When Sr2HfPd3Sb4 (#115) is calculated with r2SCAN, the number of electrons in occupied 5d states per Hf atom is 3.1, the occupied Hf 5d band centre relative to E_F is -2.55 eV, the number of electrons in occupied 4d states per Pd atom is 9.4, the occupied Pd 4d band centre relative to E_F is -3.38 eV, the number of electrons in occupied 5s states per Sb atom is 1.6 and the occupied Sb 5s band centre relative to E_F is -9.98 eV.

We ran r2SCAN+rVV10 on La4Bi4O3S8F (#121) and found that its number of electrons in occupied 5d states per La atom is 1.2, its occupied La 5d band centre relative to E_F is -4.33 eV, its number of electrons in occupied 4f states per La atom is 0.2, its occupied La 4f band centre relative to E_F is -3.45 eV, its number of electrons in occupied 6s states per Bi atom is 1.9 and its occupied Bi 6s band centre relative to E_F is -11.48 eV.

When ordered Sr0.5Ca2.5Zn2 (#123) is calculated with r2SCAN, the number of electrons in occupied 3d states per Zn atom is 10 and the occupied Zn 3d band centre relative to E_F is -7.15 eV.

We ran r2SCAN on La2CCl (#166) and found that its number of electrons in occupied 3p states per Cl atom is 5.4 and its occupied Cl 3p band centre relative to E_F is -6.48 eV.

We ran r2SCAN+rVV10 on C12H12CoN8O2 (#14) and found that its number of electrons in occupied 2p states per N atom is 3.3, its occupied N 2p band center relative to the valence band maximum is -5.34 eV, its number of electrons in occupied 1s states per H atom is 0.6 and its occupied H 1s band center relative to the valence band maximum is -6.70 eV.

We ran r2SCAN on Y2ZrZn6 (#191) and found that its number of electrons in occupied 4d states per Y atom is 2.7, its occupied Y 4d band centre relative to E_F is -1.99 eV, its number of electrons in occupied 4d states per Zr atom is 3.6, its occupied Zr 4d band centre relative to E_F is -1.58 eV, its number of electrons in occupied 3d states per Zn atom is 9.9 and its occupied Zn 3d band centre relative to E_F is -7.25 eV.

When MgP6N12H4 (Cmce) is calculated with r2SCAN, the number of electrons in occupied 3p states per P atom is 1.5, the occupied P 3p band center relative to the valence band maximum is -6.78 eV, the number of electrons in occupied 2p states per N atom is 4.4, the occupied N 2p band center relative to the valence band maximum is -3.71 eV, the number of electrons in occupied 1s states per H atom is 0.4 and the occupied H 1s band center relative to the valence band maximum is -7.36 eV.

We ran r2SCAN on Ta4Co2N (#227) and found that its number of electrons in occupied 5d states per Ta atom is 3.9, its occupied Ta 5d band centre relative to E_F is -2.79 eV, its number of electrons in occupied 3d states per Co atom is 7.8, its occupied Co 3d band centre relative to E_F is -2.42 eV, its number of electrons in occupied 2p states per N atom is 4.1 and its occupied N 2p band centre relative to E_F is -6.54 eV.